| crystal | symmetry | case | theory | result |
|---|---|---|---|---|
| TiTa2SnS8 | P2/m | on the lattice of TiTa2VS8 | rVV10 | density of states within about 0.4 eV of the Fermi energy 0.404 states/eV per atom; modulus of rigidity (Hill average) 31.01 GPa; Young's modulus E in the Hill approximation 79.34 GPa; Poisson's ratio (Hill) 0.279 |
| Cr2NiAg | P4/mmm | on the lattice of Cr2NiCu | PBEsol | density of states within about 0.4 eV of the Fermi energy 0.987 states/eV per atom; maximum local spin moment 1.456 Bohr magnetons; E_MAE (easy axis > 0) 0.019 meV per atom; E_MCA/V (easy axis positive) 0.275 MJ/m³; orbital magnetic moment of the most magnetic element -0.006 Bohr magnetons |